Simulation summary

With r2SCAN+D4, we obtain for a neutral Ga-on-Al antisite (site 2 of 2) in GaAl2N3 (C2/m) (48-atom cell, from the pure elements) (remark: doubtful: it includes the strain energy of another functional's geometry) a defect formation energy of 2.58 eV.
Calculations on neutral antisite Nb on the Ta sublattice (3-fold site) in NbTaC2 (P31m, #157) (36-atom supercell, referenced to the pure elements) with r2SCAN+SOC (remark: doubtful: it includes the strain energy of another functional's geometry) yield a defect formation energy of -0.11 eV.
Calculations on neutral antisite Fe on the vanadium sublattice in IrFeV6 (Pm-3, #200) (32-atom supercell, referenced to the pure elements) with PBEsol yield a defect formation energy of 0.41 eV.
Calculations on a neutral F vacancy (5-fold site) in Fr2CuF5 (P4/mmm) (32-atom cell, from the pure elements) with PBEsol (remark: doubtful: the cell isn't fully relaxed) yield a defect formation energy of 1.55 eV.
With HSE06, we obtain for a neutral missing Ti atom (14-fold site) in Ga2CoTi6 (P-62m, #189) (27-atom supercell, referenced to the pure elements) (remark: doubtful: it includes the strain energy of another functional's geometry) a defect formation energy of 3.04 eV.
With r²SCAN, we obtain for a neutral missing Lu atom (site 1 of 4) in Lu4Ca3O9 (R3, #146) (32-atom supercell, referenced to the pure elements) a defect formation energy of 12.56 eV.
With r²SCAN, we obtain for a neutral missing N atom in V3N2 (R-3c, #167) (supercell size: 40 atoms, chemical potential limit: V-rich) a defect formation energy of -0.31 eV.
With PBEsol, we obtain for a neutral missing Se atom in SnPb2Se2Te (P-3m1, #164) (24-atom supercell, referenced to the pure elements) a defect formation energy of 2.09 eV.
With r²SCAN, we obtain for a neutral missing O atom (next to 3 Mg and 1 Sn) in Sn2ZnMg3O8 (Imm2, #44) (28-atom supercell, referenced to the pure elements) a defect formation energy of 5.12 eV.
Calculations on a neutral missing Zr atom (15-fold site) in InZr3C (C2/m, #12) (30-atom supercell, referenced to the pure elements) with r²SCAN yield a defect formation energy of 4.52 eV.
With HSE06, we obtain for a neutral missing Si atom (site 1 of 2) in TiSi3O8 (C2, #5) (24-atom supercell, referenced to the pure elements) (remark: doubtful: it includes the strain energy of another functional's geometry) a defect formation energy of 17.02 eV.
Calculations on a neutral missing Pd atom (site 4 of 4) in Pd9MnCa2 (P4/mmm, #123) (24-atom supercell, referenced to the pure elements) with PET-OMat-S (machine-learned potential) yield a defect formation energy of 1.06 eV.
Calculations on a neutral Al-on-Fe antisite (14-fold site) in Fe4CoAl (P4/mmm) (24-atom cell, from the pure elements) with PBEsol yield a defect formation energy of -0.11 eV.
Calculations on a neutral S vacancy (site 1 of 3) in VSnS3Te (P3m1) (24-atom cell, from the pure elements) with HSE06+D3(BJ) (remark: doubtful: it includes the strain energy of another functional's geometry) yield a defect formation energy of 3.37 eV.
Calculations on a neutral missing Te atom (site 2 of 4) in SnPb2SeTe2 (P1, #1) (24-atom supercell, referenced to the pure elements) with HSE06 (remark: doubtful: it includes the strain energy of another functional's geometry) yield a defect formation energy of 2.06 eV.
With PBEsol, we obtain for a neutral missing O atom (site 2 of 2) in VMg2O3 (Immm, #71) (48-atom supercell, referenced to the pure elements) a defect formation energy of 5.79 eV.
With r²SCAN, we obtain for a neutral missing Pd atom (site 4 of 5) in AlPd12Mg3 (P4/mmm, #123) (32-atom supercell, referenced to the pure elements) a defect formation energy of 1.22 eV.
Calculations on neutral antisite Zr on the Hf sublattice (8-fold site) in ZrTiHf2O8 (I-4, #82) (48-atom supercell, referenced to the pure elements) with AM05 (remark: doubtful: it includes the strain energy of another functional's geometry) yield a defect formation energy of 0.28 eV.
With r²SCAN, we obtain for a neutral N-on-C antisite in Zr3TaC2N2 (R-3m) (32-atom cell, from the pure elements) a defect formation energy of -1.21 eV.
With r2SCAN+SOC, we obtain for a neutral missing In atom in InZn4Ag (F-43m, #216) (24-atom supercell, referenced to the pure elements) (remark: doubtful) a defect formation energy of -0.10 eV.
With OFR2, we obtain for a neutral Zr interstitial in ZrSi2C3 (Pmm2) (24-atom cell, from the pure elements) (remark: doubtful: it includes the strain energy of another functional's geometry) a defect formation energy of 1.93 eV.
Calculations on neutral antisite Mg on the In sublattice in In4Mg9 (I4/m, #87) (supercell size: 39 atoms, chemical potential limit: Mg-rich) with HSE06 (remark: doubtful: it includes the strain energy of another functional's geometry) yield a defect formation energy of 0.03 eV.
Calculations on neutral antisite Cu on the Ga sublattice in Ga2ZnCu9 (P4/mmm, #123) (48-atom supercell, referenced to the pure elements) with r2SCAN+rVV10 yield a defect formation energy of 0.39 eV.
With PBEsol, we obtain for a neutral native Al interstitial in Al11RhCa (P-1, #2) (26-atom supercell, referenced to the pure elements) (remark: doubtful) a defect formation energy of 2.42 eV.
Calculations on a neutral missing Ta atom in Pd9Ta2Mg (P4/mmm, #123) (24-atom supercell, referenced to the pure elements) with r²SCAN yield a defect formation energy of 2.75 eV.
With MACE-MPA-0 (machine-learned potential), we obtain for a neutral missing Se atom (site 2 of 2) in LiAlSe2 (lithium aluminum selenide) (Pna2_1, #33) (32-atom supercell, referenced to the pure elements) a defect formation energy of 3.43 eV.
Calculations on a neutral native Ga interstitial in Ga3InP3Sb (Pmm2, #25) (32-atom supercell, referenced to the pure elements) with r²SCAN yield a defect formation energy of 3.07 eV.
Calculations on a neutral missing W atom in FeW2Ta3 (P4/mmm, #123) (24-atom supercell, referenced to the pure elements) with MACE-MPA-0 (machine-learned potential) yield a defect formation energy of 2.79 eV.
Calculations on a neutral missing Pt atom (site 1 of 3) in SnPt5 (Cmmm, #65) (supercell size: 36 atoms, chemical potential limit: Sn-rich) with MACE-MPA-0 (machine-learned potential) yield a defect formation energy of -0.06 eV.
With PET-OMAD-S (machine-learned potential), we obtain for a neutral missing Ta atom (site 1 of 2) in Nb2Ta2Ti3N7 (Cm, #8) (42-atom supercell, referenced to the pure elements) a defect formation energy of 3.79 eV.
Calculations on a neutral native Pt interstitial in Zn4Pt4Sr3 (I-42m, #121) (33-atom supercell, referenced to the pure elements) with HSE06 (remark: doubtful: it includes the strain energy of another functional's geometry) yield a defect formation energy of 0.06 eV.
With vdW-DF2, we obtain for a neutral missing Sr atom in Sr2Cs2PAs (P4mm, #99) (24-atom supercell, referenced to the pure elements) a defect formation energy of 3.37 eV.